Calculated properties

a collision-limit estimate on ωB97M(2)//PBE0-D3(BJ) with Lindemann falloff gives the gas-phase reaction CH2CNCCH → CHCNC + CH2 (remark: not checked against measurements; the products need a change of spin) a log10 of an upper bound on the rate constant in s⁻¹ (300 °C, in 100 Pa of N2) of -18.3.